Q: What does r2SCAN+rVV10 give for the reaction [C6H5N]H* + MoCp2H2 → [C6H5N]MoH(C5H5)2* + H2 (MoCp2H2 = bis(cyclopentadienyl)dihydridomolybdenum) at a full inhibitor layer of aniline (bound by aniline → C6H6N* + ½ H2; 4.5 per nm²), less one molecule per cell, on clean (100) surface of TiN (1.78 nm² surface unit cell) (remark: a spectator ligand has slipped on or left its metal; an unconfirmed saddle)?
A: The partial charge of the reacting N atom at the transition state from Bader analysis is -1.29 e and the partial charge of the reacting Mo atom at the transition state from Bader analysis is 1.44 e.